Calculated properties

When monoclinic NbW₂MoS₅Te₃ [Pm, #6] ((001)-plane biaxial strain: -1%) is calculated with rev-vdW-DF2, the V/N is 21 A^3/atom.

When hexagonal HfZrW₂Si₂ [P6̄2m, #189] is calculated with SevenNet-l3i5 (machine-learned potential), the V/N is 17 A^3/atom.